Calculated properties

- elpasolite Cs$_2$AgBiCl$_6$: r2SCAN shifted to the HSE06 gap + SOC refractive index at long wavelengths 2.04, electronic permittivity 4.15, refractive index at 589 nm 2.20, onset of direct absorption at 1 per μm 2.83 eV, calculated onset above band gap 0.51 eV, onset of direct absorption at 10 per μm 2.93 eV
- Rb3Li2PdF9 (P-3m1): r2SCAN shifted to the HSE06 gap refractive index at long wavelengths 1.57, electronic permittivity 2.46, refractive index at 589 nm 1.59, birefringence at long wavelengths 0.015, birefringence at 589 nm 0.020, Abbe number 32